Computed values

Cd5Pb2Se7 (R3m, no. 160) | AM05 (remark: doubtful: it includes the strain energy of another functional's geometry) | formation enthalpy -0.5 eV/atom
ZrAuSn (P63/mmc, no. 194) | GGA-PBEsol | formation enthalpy -0.5 eV/atom
SrOsFeSe6 (P-31m) | GGA-PBEsol (remark: not the ground state) | formation enthalpy -0.4 eV/atom
Fe5Pb (P4/mmm, no. 123), ferromagnetically ordered | GGA-PBEsol | cell volume per atom 13 Å³/atom
ZrPd2Cu (I4/mmm) | DFT-LDA | mean density of states in a window of roughly ±0.2 eV centred on EF 0.393 states/eV per atom | avg. Fermi velocity vF 5.142 10⁵ m/s
CaPbHgO2Cl2 (Cm, no. 8) | GGA-PBEsol | average electron effective mass 0.64 m0
Ag3TeSe4 (Cmmm), +0.5% uniaxial strain along [001] | GGA-PBEsol | cell volume per atom 21 Å³/atom
MnCrF6 (R-3) | HSE06 hybrid DFT | largest atomic spin magnetic moment 3.769 μB
Pt2Mo-type VNi2 (Immm) | DFT-LDA (remark: doubtful: it includes the strain energy of another functional's geometry) | formation enthalpy -0.3 eV/atom
CoNiB2 (Amm2, no. 38) | TM | cell volume per atom 8 Å³/atom
LN-type zinc metatitanate, uniaxial strain ε = +2.4% along [0001] | r2SCAN meta-GGA | calculated minimum direct energy gap 3.264 eV [observed: unstrained ZnTiO3 (R-3): band gap = 3.1 eV]
BaZnCdGa2 (Imm2, no. 44) | PET-OMAD-S (machine-learned potential) (remark: without LO-TO splitting) | highest Γ-point phonon frequency 170 cm^-1